DFT results

anatase-type IrO$_2$, (110) surface, 8.2 Å film / DFT-PBEsol / electronic density of states near the Fermi level (within about 0.2 eV): 0.595 states/eV per atom
PtNi$_5$ [Pmmm], (110) surface, 6.3 Å film / DFT-PBE / electronic density of states near the Fermi level (within about 0.2 eV): 1.854 states/eV per atom / electron spin polarization in an energy window around E$_F$: -78.03 % / largest atomic spin magnetic moment: 0.787 Bohr magnetons
HfTa$_2$NbC$_4$ [C2/m], (010) surface, 6.3 Å film / DFT-r2SCAN / electronic density of states near the Fermi level (within about 0.2 eV): 0.412 states/eV per atom
HfVSe$_4$ [C2/m], nanosheet, 2 layers / DFT-PBEsol / electronic density of states near the Fermi level (within about 0.2 eV): 0.445 states/eV per atom / electron spin polarization in an energy window around E$_F$: 77.86 % / largest atomic spin magnetic moment: 1.484 Bohr magnetons
AlSb, (100) film, about 14 Å thick / r2SCAN+rVV10 (remark: doubtful) / electronic density of states near the Fermi level (within about 0.2 eV): 0.375 states/eV per atom
Zr2Ni2In [P4/mbm], (100) surface, 7.1 Å film / DFT-PBEsol / electronic density of states near the Fermi level (within about 0.2 eV): 0.983 states/eV per atom
PdAuSn$_6$Bi$_2$ [P2] / DFT (LDA) (remark: doubtful) / electronic density of states near the Fermi level (within about 0.2 eV): 0.383 states/eV per atom
LuGa3 [Pm-3m], (111) surface, 9.6 Å film / WC (remark: doubtful) / electronic density of states near the Fermi level (within about 0.2 eV): 0.435 states/eV per atom
IrNiGeSi [Pmc2$_1$], (010) surface, 11.8 Å film / DFT-r2SCAN (remark: doubtful) / electronic density of states near the Fermi level (within about 0.2 eV): 0.311 states/eV per atom
vacancy-ordered double perovskite Cs$_2$WCl$_6$, (110) surface, 10.7 Å film / DFT-PBEsol / electronic density of states near the Fermi level (within about 0.2 eV): 1.466 states/eV per atom
ZrTiN$_2$ [R$\bar{3}$m], (11$\bar{2}$0) surface, 7.8 Å film / DFT-PBEsol (remark: doubtful) / electronic density of states near the Fermi level (within about 0.2 eV): 0.477 states/eV per atom
Ni$_2$B [I4/mcm], (101) surface, 4.9 Å film / DFT (LDA) (remark: doubtful) / electronic density of states near the Fermi level (within about 0.2 eV): 0.566 states/eV per atom
NbWMo [Fmm2], (010) surface, 9.0 Å film / DFT-PBEsol / electronic density of states near the Fermi level (within about 0.2 eV): 0.753 states/eV per atom
WPb$_2$ [P6$_2$22] / DFT-PBEsol / electronic density of states near the Fermi level (within about 0.2 eV): 0.693 states/eV per atom
InGaBi$_2$, slab model of the (001) surface, about 15 Å thick, with Sb for the outermost Bi / DFT (LDA) (remark: doubtful) / electronic density of states near the Fermi level (within about 0.2 eV): 0.377 states/eV per atom
LaTe$_3$ [Cmcm] / DFT (LDA) / electronic density of states near the Fermi level (within about 0.2 eV): 0.250 states/eV per atom